{"compound": "NbTaSb2O10", "space_group": "Pm", "system": "(100) biaxial strain, ε = -1.5%", "method": "PBEsol", "lattice constant a [Å]": 3.901, "lattice constant b [Å]": 3.770, "lattice constant c [Å]": 12.84, "density [g/cm³]": 5.969, "mean distance to the nearest neighbour [Å]": 1.905, "shortest distance from O to its first shell of neighbours [Å]": 1.843}
{"compound": "MoSSe", "system": "freestanding sheet", "method": "PBEsol+SOC", "remark": "doubtful", "ionization energy [eV]": 5.2}
{"compound": "Zn3MgS4", "space_group": "P3m1", "method": "SevenNet-0 (machine-learned potential)", "volume [Å³/atom]": 21}
{"compound": "ZnMgSe2", "space_group": "P3m1", "system": "(0001) biaxial strain, ε = -1.6%", "method": "vdW-DF-cx", "lowest optical phonon at the zone centre (negative if imaginary) [cm⁻¹]": 57.80}